We ran DFT-r2SCAN on Sc2TiN3 (space group P-3m1) (on the lattice of Sc2HfN3) and found that its phonon resistivity ρ_ph perpendicular to c at T = 300 K is 37.30 μΩ cm, its phonon-limited resistivity along the c axis at 300 K is 81.36 μΩ cm, its electron-phonon mass enhancement parameter λ is 0.557 and its mean free path of electrons at 300 K is 3.787 nm. When tetragonal AgLaPt (space group P4/nmm) (using the MgLaPt cell parameters) is calculated with DFT-PBEsol, the phonon resistivity ρ_ph perpendicular to c at T = 300 K is 16.81 μΩ cm, the phonon-limited resistivity along the c axis at 300 K is 19.46 μΩ cm, the electron-phonon mass enhancement parameter λ is 0.279 and the mean free path of electrons at 300 K is 10.52 nm.